LiHS in Ama2, no. 40, +6.75% shear strain between [001] and [010] / PBEsol / avg. NN distance r<sub>NN</sub>: 1.717 Å / shortest S nearest-neighbour distance: 1.360 Å / longest S–neighbour distance in the first coordination sphere: 1.362 Å
MgCdGe<sub>2</sub>O<sub>6</sub> in R3, no. 146, on the lattice of MgCdSn2O6 / PBE / avg. NN distance r<sub>NN</sub>: 2.053 Å / mean Ge-site bond distance (CN = 6): 2.020 Å
MgZrH<sub>6</sub> in R-3m, no. 166, on the lattice of CdZrH6 / PBEsol / avg. NN distance r<sub>NN</sub>: 2.002 Å / mean Mg-site bond distance (CN = 8): 2.094 Å
ordered In<sub>0.5</sub>Ga<sub>0.5</sub>Se, two-dimensional structure / r2SCAN / avg. NN distance r<sub>NN</sub>: 2.562 Å / distance between the outermost atomic planes: 5.070 Å / a: 3.895 Å / mean Se-site bond distance (CN = 3): 2.562 Å
La2PdCuSb4 in P-4m2, +3% biaxial strain in the (001) plane, other dimensions held / PBEsol / avg. NN distance r<sub>NN</sub>: 2.979 Å / shortest Cu nearest-neighbour distance: 2.687 Å / longest Cu–neighbour distance in the first coordination sphere: 2.687 Å
SbBN<sub>2</sub> in P-6m2, no. 187, on the lattice of AlBN2 / rev-vdW-DF2 / avg. NN distance r<sub>NN</sub>: 1.788 Å / mean Sb-site bond distance (CN = 3): 1.917 Å
LaTaO<sub>4</sub> in P-4m2, no. 115, on the lattice of LuTaO4 / PBE / avg. NN distance r<sub>NN</sub>: 2.147 Å / mean La-site bond distance (CN = 4): 2.333 Å
ScB<sub>3</sub>P<sub>4</sub> in Amm2, no. 38, on the lattice of AlB3P4 / rVV10 / avg. NN distance r<sub>NN</sub>: 1.935 Å / mean Sc-site bond distance (CN = 3): 2.206 Å
AuAg2Bi2 in Cmce, +2.4% biaxial strain in the (100) plane, other dimensions held / r2SCAN / avg. NN distance r<sub>NN</sub>: 2.974 Å / shortest Ag nearest-neighbour distance: 2.916 Å / longest Ag–neighbour distance in the first coordination sphere: 3.057 Å
SrAg<sub>2</sub>Hg in Cmcm, no. 63, +3.6% uniaxial strain along [001], other dimensions held / PBE / avg. NN distance r<sub>NN</sub>: 3.017 Å / shortest Sr nearest-neighbour distance: 3.324 Å / longest Sr–neighbour distance in the first coordination sphere: 4.269 Å
LaLuO<sub>3</sub> in P2<sub>1</sub>/m, no. 11, +2% biaxial strain in the (001) plane, other dimensions held / PBEsol / avg. NN distance r<sub>NN</sub>: 2.232 Å / shortest O nearest-neighbour distance: 2.170 Å / longest O–neighbour distance in the first coordination sphere: 2.467 Å
CoAg<sub>3</sub> in Pmm2, no. 25, +3% uniaxial strain along [100], other dimensions held / PBEsol / avg. NN distance r<sub>NN</sub>: 2.776 Å / shortest Co nearest-neighbour distance: 2.793 Å / longest Co–neighbour distance in the first coordination sphere: 2.825 Å
MoSeTe, sheet, +4.8% biaxial strain in its plane / PBEsol / avg. NN distance r<sub>NN</sub>: 2.623 Å / distance between the outermost atomic planes: 3.360 Å / shortest Se nearest-neighbour distance: 2.570 Å / longest Se–neighbour distance in the first coordination sphere: 2.570 Å
V<sub>2</sub>CN in P4/mmm, no. 123, on the lattice of Ti2CN / PBE / avg. NN distance r<sub>NN</sub>: 2.144 Å / mean V-site bond distance (CN = 6): 2.144 Å
TiNbAlC in P-6m2, no. 187, +3% uniaxial strain along [0001], other dimensions held / PBEsol / avg. NN distance r<sub>NN</sub>: 2.327 Å / shortest Al nearest-neighbour distance: 2.922 Å / longest Al–neighbour distance in the first coordination sphere: 3.052 Å
V<sub>6</sub>PtSi in Pm-3, no. 200, -2.25% biaxial strain in the (001) plane, other dimensions held / PBE / avg. NN distance r<sub>NN</sub>: 2.370 Å / shortest Si nearest-neighbour distance: 2.592 Å / longest Si–neighbour distance in the first coordination sphere: 2.633 Å
In2Al5P7 in R3m, on the lattice of In2Ga5P7 / PBEsol / avg. NN distance r<sub>NN</sub>: 2.378 Å / mean Al-site bond distance (CN = 4): 2.381 Å
PbMg2SeTe2 in Cm, on the lattice of PbCd2SeTe2 / r2SCAN / avg. NN distance r<sub>NN</sub>: 2.758 Å / mean Mg-site bond distance (CN = 4): 2.782 Å
Sn2SiGe3 in Imm2, +1% biaxial strain in the (001) plane, other dimensions held / PBEsol / avg. NN distance r<sub>NN</sub>: 2.538 Å / shortest Ge nearest-neighbour distance: 2.481 Å / longest Ge–neighbour distance in the first coordination sphere: 2.640 Å
MoO<sub>3</sub> in Pm-3m, no. 221 / PBE (remark: doubtful) / avg. NN distance r<sub>NN</sub>: 1.908 Å
MnFeNi in P3m1, no. 156, +1.8% shear strain between [0001] and [1-100] / PBEsol / avg. NN distance r<sub>NN</sub>: 2.371 Å / shortest Fe nearest-neighbour distance: 2.340 Å / longest Fe–neighbour distance in the first coordination sphere: 2.509 Å
Ni3Cu3Sn2 in Pm, +1.5% uniaxial strain along [001], other dimensions held / PBEsol / avg. NN distance r<sub>NN</sub>: 2.550 Å / shortest Ni nearest-neighbour distance: 2.541 Å / longest Ni–neighbour distance in the first coordination sphere: 2.849 Å
Li<sub>2</sub>TaAsO<sub>6</sub> in R3, no. 146, +2.4% biaxial strain in the (0001) plane, other dimensions held / PBE / avg. NN distance r<sub>NN</sub>: 1.927 Å / shortest Ta nearest-neighbour distance: 1.961 Å / longest Ta–neighbour distance in the first coordination sphere: 2.054 Å
NbWTe4, sheet, +3% uniaxial strain in its plane, at right angles to a shortest lattice vector, other dimensions held / PBEsol / avg. NN distance r<sub>NN</sub>: 2.734 Å / distance between the outermost atomic planes: 3.788 Å / shortest W nearest-neighbour distance: 2.721 Å / longest W–neighbour distance in the first coordination sphere: 2.737 Å